crystal	symmetry	theory	result
monoclinic TaSn3Se5Te3	#6	DFT (LDA)	mean atomic volume 26.6 Å^3/atom
trigonal InGa5P5As	#156	BLYP	theoretical Eg (direct) 0.740 eV
tetragonal ordered RbI0.5Br0.5	#123	DFT-PBE	enthalpy of formation -1.68 eV per atom
orthorhombic PbGe7	#38	DFT-r2SCAN	minimum optical phonon frequency ω_min at the Γ point (imaginary modes negative) 28.90 cm⁻¹